DFT results

PBEsol on rescaled r2SCAN geometries predicts that a free-standing 0.61 nm diameter [001] nanowire of Al3Ti [I4/mmm] (D022 structure, 16 atoms per repeat, as Al12Ti4) (remark: not checked against measurements; partly reconstructed from the ideal cut) has an E − E_bulk per atom at 0 K of 1.274 eV per atom and an excess energy per unit nominal surface area at 0 K of 2.00 J/m2. RPBE on rescaled r2SCAN geometries predicts that an unsupported 1.1-nm-thick nanosheet with (100) faces, made of CoSi [P2₁3, No. 198] (20 atomic layers, both faces Co/Si-terminated and cut 1.32 Å above the next Co/Si layer) (remark: not checked against measurements) has an E − E_bulk per atom at 0 K of 0.288 eV per atom and an excess energy per unit nominal surface area at 0 K of 2.33 J/m2.